Cd6Se7Zn (space group R3m)
functional: PBEsol
E_f: -0.57 eV/atom

ordered Mg0.25Zn0.75Se0.75Te0.25 (space group P3m1)
functional: HSE06
calculated min. direct gap: 1.572 eV

P2Ru2Sr (space group I4/mmm)
functional: PBEsol
density of states within about 0.2 eV of the Fermi energy: 0.326 states/eV per atom
isotropically averaged Drude plasma energy: 3.853 eV
ħω_p,ab: 3.865 eV
Drude ħω_p (c-axis component): 3.828 eV
direction-averaged ρλ: 19.50 10⁻¹⁶ Ω m²
resistivity–mean free path product in the basal plane: 19.44 10⁻¹⁶ Ω m²

ISY (space group R-3m)
functional: r²SCAN+D3(BJ)
E_f: -2.24 eV/atom

HfInLiPt (space group F-43m)
functional: HSE06
calculated min. direct gap: 2.314 eV
directionally averaged hole effective mass (harmonic mean): 0.509 m_0
Hill-averaged shear modulus G_H: 78.75 GPa
Young's modulus E in the Hill approximation: 198.9 GPa
C11: 203.2 GPa
C12: 108.4 GPa

tilasite (AsCaFMgO4), at 12 GPa
functional: RS-DDH
calculated bandgap: 8.49 eV

CrCuSe4 (space group P2/m)
functional: LDA
remark: doubtful: it includes the strain energy of another functional's geometry
E_f: -0.17 eV/atom

PdNiF6 (space group R-3), +1.5% shear strain between [0001] and [11-20]
functional: MACE-MPA-0 (machine-learned potential)
softest optical mode frequency at q = 0 (negative if unstable): 121.0 1/cm

In2MgSe2Te2 (space group C2)
functional: r²SCANh
calculated bandgap: 2.03 eV

ordered Ge0.2Si0.8 (space group C2/m)
functional: PBEsol
remark: without LO-TO splitting
highest phonon wavenumber at q = 0 (without LO–TO splitting): 496 1/cm

As2BiY3 (space group P-3m1), -1.6% biaxial strain in the (0001) plane
functional: LDA
density of states within about 0.2 eV of the Fermi energy: 0.232 states/eV per atom

NiSi (space group Pmmn), +4.5% shear strain between [010] and [100]
functional: HSE06
density of states within about 0.2 eV of the Fermi energy: 0.206 states/eV per atom
average v_F: 7.296 10⁵ m/s
total energy per atom referenced to zero strain: 9.390 meV/atom
shear stress τ: 6.031 GPa

GaHf3In2Ru6 (space group Immm)
functional: PBEsol
E_f: -0.45 eV/atom

Hf3InZn2 (space group P4/mmm), +1% uniaxial strain along [001]
functional: OFR2
volume: 18.5 Å3/atom

Ba2SnZn (space group Fm-3m)
functional: PBEsol+SOC
softest optical mode frequency at q = 0 (negative if unstable): 59.77 1/cm

ordered In0.5Ga0.25Al0.25As (space group Cm)
functional: HSE06
average distance d_avg from As to the 4 nearest atoms: 2.553 Å

Ga2MgSeTe3 (space group P1)
functional: PBEsol
volume: 29.8 Å3/atom

Ga4AlInN2As4 (space group P1)
functional: PBEsol
polycrystalline longitudinal sound velocity: 5.151 km/s
speed of sound (shear waves, polycrystal): 2.883 km/s
Debye temperature Θ_D from the average sound velocity: 358.5 K

Mo3Ta5 (space group Pmm2)
functional: r2SCAN
volume: 17.0 Å3/atom

ordered In0.5Ga0.5S0.25Se0.75 (space group R3m)
functional: HSE06+D3(BJ)
calculated min. direct gap: 1.318 eV
directionally averaged hole effective mass (harmonic mean): 0.312 m_0

Mn3ZnS2Te2 (space group Pm)
functional: r2SCAN
E_f: -0.82 eV/atom

AgGaTe3Zn (space group Cm)
functional: HLE16
remark: doubtful
directionally averaged hole effective mass (harmonic mean): 0.858 m_0

GaIn5P4Sb2 (space group C222)
functional: PBEsol
volume: 27.2 Å3/atom

W2CoRh (space group Pmm2)
functional: BEEF-vdW
density of states within about 0.2 eV of the Fermi energy: 0.868 states/eV per atom
average v_F: 4.101 10⁵ m/s